When Ge₄SiS₆ (Cc, #9) is calculated with r²SCAN+rVV10, the volume is 23.7 Å³/atom.
When TaAu₃Se₄ (P4̄3m, #215) is calculated with r²SCAN+rVV10, the calculated band gap is 0.65 eV.
We ran r²SCAN+rVV10 on the (101) surface of tetragonal CsN3 (I4/mcm) and found that its surface energy is 0.30 J/m2.
When HfSr₆O₈ (Fm3̄m, #225) is calculated with an optimally tuned hybrid (PBE-based), the tuned share of exact exchange at short range is 28.5 % and the spread of the Wannier function that it's tuned on is 1.30 Å².
When ZrTl₄S₄ (P4̄2₁c, #114) (carriers: holes) is calculated with HSE06 with spin-orbit coupling where it matters, at 300 K, the density-of-states mass of the holes in HSE06 is 2.69 mₑ.
We ran r²SCAN+rVV10 on In3Se4S (Cm) and found that its shear modulus is 12 GPa and its Young's modulus is 33 GPa.
We ran r²SCAN+D4 on a neutral vacant Se site (Va_{Se}) in Al₂GaSe₃ (P3̄c1, #165) and found that its change of the net moment by a vacancy is 0.00 μB.
When SnGaI₄ (C2/m, #12) is calculated with DFT (r2SCAN), the shear modulus is 3 GPa and the Young's modulus is 9 GPa.
When CrTa₁₁Ge₂₄ (C222, #21) is calculated with DFT (r2SCAN), the volume is 15.9 Å³/atom.
When ZnH₂O (Pna2₁, #33) is calculated with DFT (r2SCAN), the volume is 9.9 Å³/atom.
We ran DFT (r2SCAN) on ZnAgZr (P6₃/mmc, #194) and found that its density is 8.30 g/cm³, its energy above competing phases is 40 meV/atom, its cohesive energy is 3.52 eV/atom and its states at Fermi level is 0.46 per eV per atom.
When GaMgOSCl (P3̄m1, #164) is calculated with hybrid DFT (HSE06), the calculated least direct gap is 4.08 eV.
We ran DFT-PBEsol on BiCdAgNd₅ (Fmmm, #69) and found that its shear modulus is 21 GPa and its Young's modulus is 55 GPa.
When an interstitial Cl atom (Clᵢ) in Bi₂GeTeO₈ (P2/c, #13) is calculated with r²SCAN, against HSE06's band edges, the defect's donor level, below the conduction-band bottom is 1.35 eV, the defect's acceptor level, above the valence-band top is 2.81 eV and the defect's deepest level, from the nearer band edge is 1.35 eV.
When the (101) face of nisbite (nickel diantimonide) (no spin) is calculated with DFT (r2SCAN), the work function is 4.75 eV.
When Hf₂Pa₃Y₃O₁₆ (C222, #21) is calculated with hybrid DFT (HSE06), the calculated least direct gap is 4.90 eV.
We ran DFT (r2SCAN) on the (100) surface of Hf8C2O (C2/m) and found that its surface energy is 2.13 J/m2.
We ran DFT (r2SCAN) on SnAlGaMgN₄ (I4̄, #82) and found that its bulk modulus is 168 GPa.
When Ru₂Ba₃O₉ (R3̄c, #167) is calculated with DFT (r2SCAN), the largest atomic moment is 0.94 μB, the magnetisation is 0.23 T, the size of the spin polarisation at Fermi level is 100 % and the lead of parallel spins over the best other order is 9 meV per magnetic atom.
When AgY₂CsSe₄ (Cmcm, #63) (elements: metals) is calculated with r²SCAN+rVV10, the energy of the cheapest swap of two unlike atoms is 1.81 eV.
When the (001) face of WTa₆TiP₈ (Cmm2, #35) is calculated with DFT (r2SCAN), the surface energy is 2.33 J/m2.
We ran hybrid DFT (HSE06) on Na₃SbO (C2/m, #12) and found that its calculated least direct gap is 1.59 eV and its calculated band gap with spin-orbit coupling is 1.36 eV.
When ZnMo (Cmme, #67) is calculated with DFT-PBEsol, the volume is 14.6 Å³/atom.
We ran DFT (r2SCAN) on the (311) face of Rh₅Sc₃B₂ (P4/mbm, #127) and found that its work function is 4.00 eV.
We ran r²SCAN0 on Zr₇AuSr₁₆O₃₂ (P1̄, #2) and found that its energy of formation is -3.21 eV/atom.
We ran r²SCAN+rVV10 on the (001) surface of Cs2PdTl2 (I4/mmm) and found that its surface energy is 0.24 J/m2.
We ran DFT (r2SCAN) on VGaGe (Fdd2) and found that its energy of formation is -0.18 eV/atom.
We ran DFT (r2SCAN) on Pd3Cu2Au10 (Cm) and found that its energy of formation is -0.06 eV/atom.
We ran hybrid DFT (HSE06) on AlSc₇O₁₂ (R3̄, #148) and found that its energy of formation is -3.66 eV/atom.
We ran r²SCAN+U+rVV10 on RbFeC₂O₆ (R3, #146) and found that its calculated least direct gap is 2.49 eV.
We ran r²SCAN+rVV10 on the (102) face of In₂ZnGeP₄ (I4̄2m, #121) and found that its ionization energy is 5.44 eV.
We ran r²SCAN+rVV10 on CsTlBr4 (P21/c) and found that its density is 4.95 g/cm³, its energy above competing phases is 8 meV/atom and its cohesive energy is 2.63 eV/atom.